Simulation summary

## amorphous InGaZnO$_{4}$, O atom (bonded to 2 In and 1 Ga; 2.82 Å from the defect) at interstitial H (charge -1; as H on metal; nearest metals Ga at 1.6 Å, Zn at 2.9 Å, Ga at 3.2 Å, In at 3.2 Å and Ga at 3.3 Å)
r²SCAN results
remark: not checked against measurements; a learned potential made the glass; usually not the lowest form at this charge; without the cell's charged background, about 0.2 eV higher per unit of positive charge; with the core hole its sign may differ
initial-state O 1s binding-energy shift (relative to its element's mean in the defect-free film): -0.61 eV
initial-state O 1s binding-energy shift (relative to the same atom without the defect): -0.12 eV